DFT results

orthorhombic BiV3O6 (bismuth vanadium oxide) (space group Pnma) by a learned potential, on a structure that the potential relaxed and DFT didn't => volume by a learned potential, on a structure that it relaxed and DFT didn't 11.20 Å³ per atom, formation energy by a learned potential, on a structure that it relaxed and DFT didn't -2.197 eV per atom, energy above rivals by a learned potential, on a structure that it relaxed and DFT didn't 62 meV per atom